At the MS0 level, Pd$_{4}$SrY$_{3}$ in Cm, No. 8 (remark: doubtful: it includes the strain energy of another functional's geometry) shows a formation energy referenced to the Cmcm phases of YPd and SrPd of 47.22 meV per atom.